compound  space group  case  theory  substitutional energy [eV]
tetragonal tungsten disilicide  I4/mmm, no. 139  gallium substitutional on silicon (Ga_Si), 1 in 18  PET-OMat-S (machine-learned potential)  0.66